Simulation summary

UNiAs₂ [P4/nmm] by r2SCAN meta-GGA => average QTAIM atomic volume of U 19.9 Å3, average QTAIM atomic volume of Ni 11.9 Å3, average QTAIM atomic volume of As 20.6 Å3
AlSiPo [R3̄m] by r2SCAN+rVV10 => average QTAIM atomic volume of Al 10.0 Å3, average QTAIM atomic volume of Si 27.4 Å3, average QTAIM atomic volume of Po 48.1 Å3
Ba₂MnS₄ [I4/mmm] by r2SCAN+rVV10 => average QTAIM atomic volume of Ba 26.0 Å3, average QTAIM atomic volume of Mn 9.3 Å3, average QTAIM atomic volume of S 27.7 Å3
K₃GdAt₆ [C2] by r2SCAN+rVV10 => average QTAIM atomic volume of K 23.0 Å3, average QTAIM atomic volume of Gd 19.4 Å3, average QTAIM atomic volume of At 63.8 Å3
SrIr₂Sb₂ [C2/m] by r2SCAN meta-GGA => average QTAIM atomic volume of Sr 19.4 Å3, average QTAIM atomic volume of Ir 24.9 Å3, average QTAIM atomic volume of Sb 23.9 Å3
YMn₂Si₃ [Cmcm] by r2SCAN meta-GGA => average QTAIM atomic volume of Y 15.6 Å3, average QTAIM atomic volume of Mn 12.4 Å3, average QTAIM atomic volume of Si 16.7 Å3
Ba₃Mg₄Au₄ [I4̄3m] by r2SCAN meta-GGA => average QTAIM atomic volume of Ba 30.9 Å3, average QTAIM atomic volume of Mg 8.1 Å3, average QTAIM atomic volume of Au 46.5 Å3
calcium scandium silicate (Ca₃Sc₂Si₃O₁₂) [Ia3̄d] by r2SCAN meta-GGA => average QTAIM atomic volume of Ca 11.3 Å3, average QTAIM atomic volume of Sc 8.1 Å3, average QTAIM atomic volume of Si 2.9 Å3, average QTAIM atomic volume of O 14.2 Å3
Zr₃Co₂Ru [P4/mmm] by r2SCAN meta-GGA => average QTAIM atomic volume of Zr 14.0 Å3, average QTAIM atomic volume of Co 18.5 Å3, average QTAIM atomic volume of Ru 21.8 Å3
Y2MoC2 [P42/mnm] by r2SCAN meta-GGA => average QTAIM atomic volume of Y 15.9 Å3, average QTAIM atomic volume of Mo 18.3 Å3, average QTAIM atomic volume of C 15.6 Å3
RhPt8 [I4/mmm] by r2SCAN meta-GGA => average QTAIM atomic volume of Rh 13.3 Å3, average QTAIM atomic volume of Pt 15.5 Å3
FeCr₄F₁₂ [Immm] by r2SCAN+U => average QTAIM atomic volume of Fe 9.7 Å3, average QTAIM atomic volume of Cr 8.8 Å3, average QTAIM atomic volume of F 13.9 Å3
Y2Nb2C3 [C2/m] by r2SCAN meta-GGA => average QTAIM atomic volume of Y 14.6 Å3, average QTAIM atomic volume of Nb 17.3 Å3, average QTAIM atomic volume of C 15.4 Å3
CsFe₃(SeO₃)₂F₆ [P3̄m1] by r2SCAN+U => average QTAIM atomic volume of Cs 36.7 Å3, average QTAIM atomic volume of Fe 7.4 Å3, average QTAIM atomic volume of Se 15.3 Å3, average QTAIM atomic volume of O 16.0 Å3, average QTAIM atomic volume of F 14.4 Å3
NaBaLaCl₆ [P3̄1c] by r2SCAN+rVV10 => average QTAIM atomic volume of Na 9.0 Å3, average QTAIM atomic volume of Ba 28.3 Å3, average QTAIM atomic volume of La 20.8 Å3, average QTAIM atomic volume of Cl 37.4 Å3
YMg₅Rh₂ [Immm] by r2SCAN meta-GGA => average QTAIM atomic volume of Y 18.2 Å3, average QTAIM atomic volume of Mg 9.2 Å3, average QTAIM atomic volume of Rh 49.4 Å3
Y3GaSi [Cmmm] by r2SCAN meta-GGA => average QTAIM atomic volume of Y 20.2 Å3, average QTAIM atomic volume of Ga 31.7 Å3, average QTAIM atomic volume of Si 30.8 Å3
Mg₃RuO₆ [R3̄] by r2SCAN meta-GGA => average QTAIM atomic volume of Mg 4.8 Å3, average QTAIM atomic volume of Ru 9.1 Å3, average QTAIM atomic volume of O 13.9 Å3
NaH₂SI [Pmma] by r2SCAN+rVV10 => average QTAIM atomic volume of Na 10.0 Å3, average QTAIM atomic volume of H 6.8 Å3, average QTAIM atomic volume of S 34.6 Å3, average QTAIM atomic volume of I 56.4 Å3
AgMnSe₂ [P3̄m1] by r2SCAN meta-GGA => average QTAIM atomic volume of Ag 18.6 Å3, average QTAIM atomic volume of Mn 11.4 Å3, average QTAIM atomic volume of Se 25.6 Å3
Sc4SbS2 [Cmcm] by r2SCAN meta-GGA => average QTAIM atomic volume of Sc 13.2 Å3, average QTAIM atomic volume of Sb 39.0 Å3, average QTAIM atomic volume of S 25.5 Å3
LiCaCu2Cl6 [P-1] by r2SCAN+U => average QTAIM atomic volume of Li 3.9 Å3, average QTAIM atomic volume of Ca 13.1 Å3, average QTAIM atomic volume of Cu 14.1 Å3, average QTAIM atomic volume of Cl 30.5 Å3
Ti6SnBi [Amm2] by r2SCAN meta-GGA => average QTAIM atomic volume of Ti 14.6 Å3, average QTAIM atomic volume of Sn 28.9 Å3, average QTAIM atomic volume of Bi 30.0 Å3
Ca₂Mn(BO₃)₂ [P1̄] by r2SCAN+U => average QTAIM atomic volume of Ca 11.7 Å3, average QTAIM atomic volume of Mn 9.5 Å3, average QTAIM atomic volume of B 1.5 Å3, average QTAIM atomic volume of O 13.8 Å3